ordered Mg0.8Hg0.2S (space group R-3m, rhombohedral) | r2SCAN | formation energy -1.3 eV atom⁻¹
Ta2NbW5 (space group Amm2, orthorhombic) | r2SCAN | formation energy -0.1 eV atom⁻¹
Ti4Rh4Bi3As (space group P-43m, cubic) | PBEsol | formation energy -0.6 eV atom⁻¹
SrCuMnGe2 (space group I-4m2, tetragonal) | r2SCAN | formation energy -0.5 eV atom⁻¹
KAuCdS2 (space group P2/c, monoclinic) | PBEsol | formation energy -0.7 eV atom⁻¹
NdCuSn3 (space group I4mm) | r2SCAN (remark: not the ground state) | formation energy -0.3 eV atom⁻¹
Nb3Co4Al (space group P4/mmm, tetragonal) | MACE-MPA-0 (machine-learned potential) | formation energy -0.2 eV atom⁻¹
Cd5MgS5Te (space group P3m1, trigonal) | MACE-MPA-0 (machine-learned potential) | formation energy -0.7 eV atom⁻¹
ordered V2In0.5Al0.5C (space group P-6m2, hexagonal) | HSE06 (remark: doubtful: it includes the strain energy of another functional's geometry) | formation energy -0.5 eV atom⁻¹
NiMoSb2 (space group P63/mmc, hexagonal) | MACE-MPA-0 (machine-learned potential) | formation energy 0.0 eV atom⁻¹
NbGa (space group Pnma, orthorhombic) | LDA (remark: doubtful: it includes the strain energy of another functional's geometry) | formation energy -0.4 eV atom⁻¹
RhGa2 (space group Fm-3m, cubic) | rSCAN | formation energy -0.5 eV atom⁻¹
Mg2LaSi2 (space group P4/mmm, tetragonal) | MS2 (remark: doubtful: it includes the strain energy of another functional's geometry) | formation energy -0.5 eV atom⁻¹
Hf8Cr (space group I4/mmm, tetragonal) | PBEsol | formation energy 0.2 eV atom⁻¹
V3GaC2 (space group P63/mmc, hexagonal) | r2SCAN | formation energy -0.6 eV atom⁻¹
MgSc2HfO6 (space group R-3, rhombohedral) | LDA (remark: doubtful: it includes the strain energy of another functional's geometry) | formation energy -3.6 eV atom⁻¹